First-principles data

formula  symmetry  system  theory  remark  result
O vacancy with added NH near the interface of amorphous HfO2 on amorphous In2O3  -  at a depth of 5.4 Å in amorphous HfO2 from interface 1  HSE  one site in one model; shallow levels aren't counted; the passivant doesn't stay bonded at the defect; includes a wider rearrangement of the stack; a more oxidized form may be more stable; its depth differs with its charge  stable charge with the Fermi level at the VBM of amorphous In2O3 6 e
substitutional Zn on the Si site at the Si-terminated CoSi2(111)/Ta-terminated WC-type TaN(0001) coincidence interface  -  0.86 nm² of interface per solute atom, surface cell ratio 7:12, relative rotation 10.9°, residual TaN strain -2.2% / -2.2%  RPBE  not checked against measurements; an idealized interface, with no sites tried inside the TaN  segregation energy from a substitutional site in bulk CoSi2 (negative if bound) (most stable site) -0.53 eV
hydroxylated monoclinic HfO2(-111) surface (2.3 terminal OH/nm², 2.3 bridging OH/nm²)  -  surface O atom (bonded to 3 Hf, and to W of the adsorbate; 1.4 Å below the adsorbate-free surface's top heavy atom) beside the adsorbed product of the step O-W(NtBu)2(NMe2)* + H2O → O-W(NtBu)2(OH)* + HNMe2 (earlier: W(NtBu)2(NMe2)2 binds at O-H and loses NMe2 as HNMe2), surface coverage 0.76 nm⁻²  r²SCAN on r²SCAN+rVV10 geometries  the product may have lower forms  Bader charge of O (ground state) -1.34 e; Bader charge of O (with the core hole, counting its charge) -0.83 e
the reaction CuH* + H* → Cu* + H2* on Al/Cu-terminated η2-CuAl(001) (axes b < c < a)  -  -  r²SCAN+rVV10//rev-vdW-DF2  this method puts whole depositions too far uphill  reaction energy (each species adsorbed separately) 1.08 eV
stibnite (diantimony trisulfide)  -  vanadium-on-Sb substitution, Wyckoff 4c, CN = 5 (S), d_avg = 2.70 Å  G0W0 from r²SCAN + r²SCAN+rVV10 relaxation energies  less sure for a partly filled d or f shell; not converged with the cell's size; not checked against measurements  transition level above valence band (+2/+1) 0.66 eV
SeH(hmds) + e⁻ → SeH + hmds⁻ DEA channel in the gas phase  -  hmds: bis(trimethylsilyl)amido  B2GP-PLYP-D3(BJ)//ωB97X-D3(BJ)  not checked against measurements  thermochemical threshold energy at 0 K -0.01 eV
triniobium aluminide  Pm-3n  free-standing (100) nanofilm (thickness 1.24 nm), 9-atomic-layer film, mixed Al–Nb termination at each surface  RPBE on rescaled r²SCAN geometries  not checked against measurements  excess energy over the bulk crystal (0 K, surplus atoms referred to Al metal) 0.312 eV/atom; excess energy per nominal surface area (0 K, surplus atoms referred to Al metal) 1.73 J/m²
Nb(110) + 9.8 Br/nm² (adsorbed on the bare surface)  -  0.92 nm² supercell  RPBE//r²SCAN+rVV10  r2SCAN+rVV10 missed its lab check on level shifts  work function 3.79 eV; change in work function from the unmodified surface -0.60 eV
alpha-quartz silicon(IV) oxide  P3221  Hf-on-Si substitution next to a Sn-on-Si substitution (Hf_{Si}–Sn_{Si}), charge -1, spin 1/2, about C1 symmetry, nucleus: O with 2 Si at 1.61 to 1.62 Å, 3.14 Å from the atom with the most spin  DD-PBE0 on HSE06 geometries  a lower, rearranged state exists  isotropic ¹⁷O hyperfine coupling a -41.7 MHz; axial ¹⁷O hyperfine coupling b (A∥ = a + 2b) -4.16 MHz; quadrupole coupling eQVzz/h of ¹⁷O -5.80 MHz; net spin on the atom (in its Voronoi cell) 0.066 electrons
a single Ni adatom on Cu(111) under 3% of biaxial tension  -  -  r²SCAN+rVV10  not checked against measurements  hopping diffusion barrier in the easiest direction 0.058 eV
GaN(10-10), with one OH on each top Ga and one H on each top N, after replacing 2.0 OH per nm² by F  -  reaction OH(surface) + 1/2 F2(g) → F(surface) + 1/2 O2(g) + 1/2 H2(g), 0.99 nm² cell  rev-vdW-DF2//r²SCAN+rVV10  not checked against measurements  mean reaction energy (from zero up to this coverage) -0.52 eV
rutile GeO2  P42/mnm  Si on Ge's site next to a vacancy of Ge, charge -3, spin 1/2, about C1 symmetry, nucleus: Si with 6 O at 1.76 to 1.81 Å, part of the defect, 1.8 Å from the atom with the most spin  HSE  the isotropic part lacks core polarization  isotropic ²⁹Si hyperfine coupling a 24.5 MHz; axial ²⁹Si hyperfine coupling b (A∥ = a + 2b) -0.79 MHz
initially bare α-Al2O3(1-102), after replacing 12.3 O per nm² by S  -  1.22 nm² supercell  r²SCAN+rVV10  a rebuilt layer, which a real surface needn't reach  mean Bader charge before the modification (surface Al bonded to 1 S of the added atoms) 2.59 e; mean Bader charge after the modification (surface Al bonded to 1 S of the added atoms) 2.54 e; mean length of the intact back bonds to O before the modification (surface Al bonded to 1 S of the added atoms) 1.923 Å; mean length of the intact back bonds to O after the modification (surface Al bonded to 1 S of the added atoms) 1.818 Å
Ta-O bond breaking by HF2⁻(aq) in Ta2O5 modeled as a TaO(OH)2-OTaO(OH)2 cluster  -  6 extra explicit H2O, [etchant] = 1 M, incoming ligand coordinates to the metal first  B3LYP-D4/C-PCM  this method missed its lab check; rough, as its top isn't a saddle; the metal has fewer neighbors than in many solids, so may react far more easily than its film; the metal may hold too few waters; ωB97M-V's barriers on metals are below measured ones; forms with a further bridge, which can be much lower, were left out  Gibbs energy rise at 25 °C (between the two points that set ωB97M-V's barrier) 60.5 kJ/mol
Ge(100)-(2×1), with one Br on each dimer atom  -  etch step (*Ge)GeBr3 + F(g) → *Ge• + GeBr3F(g) (F• breaking the last Ge-Ge back bond; once the site has reacted with 2 Br2), 1.28 nm² cell  RPBE//r²SCAN+rVV10  r2SCAN+rVV10 missed its lab check on barriers; includes the strain of a crowded layer; semilocal DFT tends to lower or remove radicals' barriers  activation barrier (from the adsorbed state) 0.08 eV; transition-state energy (relative to the separated reactants) -0.86 eV
InAl3As4  P-43m  P-on-Al substitution (P_{Al}), chemically ordered alloy  r²SCAN with HSE06 band edges  a charge may not be stable  transition level above valence band (-1/-2) 2.14 eV; transition level below conduction band (-1/-2) 0.01 eV
vanadium(III) nitride  P-6m2  Zn-on-N substitution (Zn_{N}), rich limits from the elemental reference phases or the onset of spontaneous vacancy formation, neglecting secondary compound phases  RPBE on r²SCAN geometries  not checked against measurements; a structure wasn't relaxed in its final electronic state  solution energy (V-rich, Zn from bulk Zn) 6.53 eV; solution energy (N-rich, Zn from bulk Zn) 8.47 eV
amorphous Ga-Zn oxide (Ga:Zn = 1:1)  -  O atom (bonded to 3 Ga; 2.76 Å from the defect) at interstitial H (charge +1; as a hydroxyl; nearest metals Zn at 2.4 Å, Ga at 2.4 Å, Zn at 2.4 Å, Ga at 2.6 Å and Zn at 3.0 Å)  LAK on r²SCAN geometries  such values missed their lab check; a learned potential made the glass  quadrupole coupling C_Q of ¹⁷O 5.79 MHz
tantalum(IV) carbide  Fm-3m  free-standing (100) nanofilm (thickness 0.45 nm), 2-layer slab  RPBE on rescaled r²SCAN geometries  this method missed its lab check on elements' work functions  work function 3.09 eV
near-interface Si vacancy in HfO2/Si(001)  -  4.6 Å into the Si from interface 2, the lower (001) face of Si against HfO2, at a site bonded to 4 Si, Fermi level at the VBM of Si, against Si  r²SCAN  one site in one model; a nearby site is lower; a lower state of another sort isn't counted; the defect moves or rebonds away from this site; not converged with the cell's size; not checked against measurements  formation energy (charge -1) 4.03 eV
the reaction IrCp(CO)2* → IrCp(CO)* + CO* on Ir(111) precovered with 5.6 CO per nm²  -  1.61 nm² cell  harmonic transition-state theory on rev-vdW-DF2  this method missed its lab check on clean surfaces' barriers; an adsorbate's ring lies on the surface, and has nearly left its metal; may be too fast, as any rise to the separated fragments isn't counted  log10 of the forward rate constant in s⁻¹ (200 °C) 10.2; log10 of the forward rate constant in s⁻¹ (300 °C) 10.6; log10 of the forward rate constant in s⁻¹ (400 °C) 10.9
a-Ga-Zn-O (cation ratio Ga:Zn = 1:5)  -  O atom (bonded to 1 Ga and 3 Zn; 3.76 Å from the defect) at an O vacancy (charge +2; the missing O was bonded to 4 Zn; nearest metals Zn at 2.1 Å, Zn at 2.4 Å, Zn at 2.5 Å, Zn at 2.5 Å and Zn at 3.0 Å)  r²SCAN  such values missed their lab check; a learned potential made the glass  quadrupole coupling C_Q of ¹⁷O -2.03 MHz; field-gradient asymmetry η 0.81
bulk AlSb (F-43m) in which Sn substitutes for 6.25% of the Al (N_Sn = 1.1×10²¹ cm⁻³)  -  periodically repeated neutral impurity, at the pure host's r2SCAN+rVV10 lattice constants, SOC not included  LAK on r²SCAN geometries  not checked against measurements; its carriers are neither clearly free nor bound  shift of the valence band edge on doping (aligned at the host's cores) -0.037 eV; spectral weight kept by the valence band edge 98 %; share of the valence band edge on Sn 2.0 %; spin splitting of the valence band edge (minority minus majority) 0.016 eV
breaking of the Si-Si bond by HF in aqueous solution (SiGe modeled as the cluster SiF3-Si(SiH3)(GeH3)2)  -  plus 3 explicit H2O, etchant conc. 1 M, proceeding associatively  ωB97M-V/C-PCM//B3LYP-D4  this method missed its lab check; B3LYP-D4 and ωB97M-V disagree, so the saddle may be misplaced; a lower path may exist  Gibbs energy barrier at 25 °C (largest rise from the reactants or any minimum reached first) 94.2 kJ/mol; log10 of the Eyring rate per bond in s⁻¹ (25 °C, 1 mol/L of etchant) -3.7
m-phase HfO2(001) on an amorphous SiO2 layer  -  Si atom (bonded to 4 O at 1.60 to 1.65 Å; 3.5 Å from the defect's centre; 4.3 Å into the amorphous SiO2 from the other interface) at interstitial H (charge +1; 6.7 Å into the amorphous SiO2 from the interface) in a stack  HSE  one small model of the interface  intrinsic-atomic-orbital (IAO) charge of Si (ground state) 1.85 e
B penetration TS at ScSi(010) (Sc-terminated)  -  axes c < a < b, 1.7 B atoms/nm², between its most stable site on the surface and that up to 2.15 Å deep  rev-vdW-DF2  -  vibrational frequency of B in the fixed host (lower of two modes across the path) 599 cm⁻¹; vibrational frequency of B in the fixed host (higher of two modes across the path) 807 cm⁻¹
aluminium nitride  -  B-on-Al substitution next to an Y-on-Al substitution (B_{Al}–Y_{Al}), charge -1, spin 1/2, about Cs symmetry, nucleus: Y with 5 N at 2.16 to 2.62 Å, part of the defect, 3.17 Å from the atom with the most spin  HSE  the isotropic part lacks core polarization  isotropic ⁸⁹Y hyperfine coupling a -17.5 MHz; axial ⁸⁹Y hyperfine coupling b (A∥ = a + 2b) -0.68 MHz
IGZO  R3m  Ag-on-In substitution (Ag_{In}), ordered configuration, charge state 0, spin S = 2/2  r²SCAN  -  displacement of Ag from the lattice site 0.01 Å
a shorted capacitor of tetragonal (P4mm) BaTiO3 (001) between Pt(001) electrodes  -  17 cation planes thick, ending in TiO2, fcc Pt strained to fit the film, abrupt single-domain model, with Nb in place of all the outermost cations at its top interface, polarized toward the top interface, reached by spontaneous reversal from the opposite polarity  r²SCAN+rVV10  not checked against measurements; carriers spilled into the film in r2SCAN+rVV10, so barriers and fields reflect a pinned band edge, not the interface in the reference capacitor  shift of the top interface's electron barrier from the stoichiometric interface's (with the stoichiometric capacitor polarized the opposite way) 0.39 eV
gas-phase protolysis Si(CH3)(N(CH3)2)(OCH3)2 + CH3OH → Si(N(CH3)2)(OCH3)3 + CH4  -  -  transition-state theory with Eckart tunneling on PW6B95-D3(BJ)//ωB97X-D3(BJ)  the same calculation in ωB97M-V missed its lab check on rates  log10 of the rate constant in cm³ molecule⁻¹ s⁻¹ (100 °C, high-pressure limit) -38.5; log10 of the rate constant in cm³ molecule⁻¹ s⁻¹ (200 °C, high-pressure limit) -33.8; log10 of the rate constant in cm³ molecule⁻¹ s⁻¹ (300 °C, high-pressure limit) -30.7; log10 of the rate constant in cm³ molecule⁻¹ s⁻¹ (400 °C, high-pressure limit) -28.4
BH3(ads) → BH2(ads) + H(ads) on acetylacetonate-covered Mo(110) (2.3 ligands/nm²)  -  1.75 nm² cell, acac: acetylacetonate  harmonic transition-state theory on r²SCAN+rVV10//rev-vdW-DF2  the same calculation in rev-vdW-DF2 missed its lab check on clean surfaces' barriers; the layer has a lower arrangement that the search missed; the barrier may be too high, as the path starts above the reactants' lowest state; any barrier to entering the layer is left out  log10 of the reaction probability per collision from the gas (300 °C, if the layer doesn't block it) 0.0
product complex formed when Ti(N(CH3)2)4 is protonolyzed by HI in the gas phase to Ti(N(CH3)2)3I and HN(CH3)2  -  multiplicity = 1  ωB97X-D3(BJ)  -  Ti-N distance (bond that the reaction breaks) 2.41 Å; Ti-N Mayer bond order (bond that the reaction breaks) 0.28; H-I distance (bond that the reaction breaks) 3.12 Å; H-I Mayer bond order (bond that the reaction breaks) 0.00; Ti-I distance (bond that the reaction forms) 2.69 Å; Ti-I Mayer bond order (bond that the reaction forms) 0.94